Compound; Symmetry; Case; Functional; Remark; Specific surface energy [J m⁻²]
Ca3W2N6; I4/mmm, #139; (1 0 1) facet, thickness t = 3.8 Å; r²SCAN; -; 0.97
ScHfNi; Pnma, #62; (0 0 1) facet, thickness t = 11.4 Å; PET-OMat-S (machine-learned potential); -; 1.51
CaIrGaAl; C2/m; (001) surface, 7.1 Å film; HSE; doubtful: it includes the strain energy of another functional's geometry; 1.04
Zr4PtCu; P4/mmm, #123; (1 1 0) facet, thickness t = 9.3 Å; EAM (force field); -; 1.63
Sc2Te3 (scandium(III) telluride); P2_1/m, #11; (0 1 0) facet, thickness t = 6.1 Å; GGA-PBEsol; -; 0.71
NaHgF3; R3c, #161; (11-20) facet, thickness t = 11.7 Å; PET-MAD-S 1.6 (machine-learned potential); -; 0.34
GaAl4N5; I-4; (100) surface, 3.5 Å film; LDA; doubtful: it includes the strain energy of another functional's geometry; 3.69
Ag4Cu; Cmcm, #63; (1 0 0) facet, thickness t = 4.0 Å; GGA-PBEsol; -; 1.21
IrNi5Zn4; P4/mmm, #123; (1 1 0) facet, thickness t = 7.4 Å; GGA-PBEsol; -; 2.15
MgAgCuIn; F-43m, #216; (1 1 0) facet, thickness t = 9.2 Å; TM; doubtful: it includes the strain energy of another functional's geometry; 1.06
Ba2RuO2Se2; C2/m, #12; (0 1 0) facet, thickness t = 6.0 Å; GGA-PBEsol; -; 0.65
TiNi4Al5; P4/mmm, #123; (1 1 0) facet, thickness t = 8.1 Å; MACE-MPA-0 (machine-learned potential); -; 1.61
VHfTaC3; I4mm, #107; (1 1 0) facet, thickness t = 4.4 Å; r2SCAN+D3(BJ); -; 2.04
TiNb2Cu; P4mm, #99; (1 1 0) facet, thickness t = 6.9 Å; GGA-PBEsol; -; 2.19
Pt3Pd2; I4/mmm, #139; (1 1 0) facet, thickness t = 3.9 Å; r2SCAN+SOC; -; 1.98
Mg5Pt2; C2/c, #15; (0 0 1) facet, thickness t = 11.2 Å; HISS; doubtful: it includes the strain energy of another functional's geometry; 1.30
Pd5Se2; C2/c, #15; (0 0 1) facet, thickness t = 10.9 Å; MACE-MPA-0 (machine-learned potential); -; 0.63
ZrTiNbN3; C2/c, #15; (0 1 0) facet, thickness t = 9.3 Å; r²SCAN; -; 2.53
MgZrRhIn; F-43m, #216; (1 1 0) facet, thickness t = 11.6 Å; PET-MAD-S 1.6 (machine-learned potential); -; 1.16
SrMgZnGa2; I-4m2, #119; (1 0 0) facet, thickness t = 6.5 Å; r²SCAN; -; 1.01
CuClI; P-1, #2; (1 0 0) facet, thickness t = 8.1 Å; HISS; doubtful: it includes the strain energy of another functional's geometry; 0.28
ZrNiGe; P63mc; (10-10) surface, 7.1 Å film; HSEsol; doubtful: it includes the strain energy of another functional's geometry; 2.58
K2Ag2GeS4; Fddd, #70; (0 0 1) facet, thickness t = 20.7 Å; LDA; doubtful: it includes the strain energy of another functional's geometry; 0.30
VNbO4; Pbcn; (010) surface, 5.7 Å film; GGA-PBEsol; -; 1.05